We ran r2SCAN on BiMgRuO6 [P-31c] (at 300 K) and found that its median free path (heat carriers) is 31 nm, its median speed (heat carriers) is 2.7 km/s and its median lifetime (heat carriers) is 11 ps.

When As2TeSe2 [C2/m] (at 300 K) is calculated with r²SCAN+rVV10, the median free path (heat carriers) is 9.6 nm, the median speed (heat carriers) is 1.6 km/s and the median lifetime (heat carriers) is 6.3 ps.

We ran r²SCAN+rVV10 on CsTlY2S4 [P-6m2, hexagonal] (absolute temperature 300 K) and found that its median free path (heat carriers) is 11 nm, its median speed (heat carriers) is 2.2 km/s and its median lifetime (heat carriers) is 5.7 ps.

When LaMoO4 [C2/c, monoclinic] (absolute temperature 600 K) is calculated with r²SCAN+U, the median free path (heat carriers) is 5.2 nm, the median speed (heat carriers) is 2.9 km/s and the median lifetime (heat carriers) is 1.7 ps.